Computed values

compound, space group, theory, remark, energy relative to wurtzite [meV per atom]
zinc-blende GaN, F-43m, revPBE0, doubtful: it includes the strain energy of another functional's geometry, 8.92
CdO, Pm-3m, HSE12s, doubtful: it includes the strain energy of another functional's geometry, 460.5
BeS, "P-3m1, No. 164", RPA@r²SCAN, -, 144.0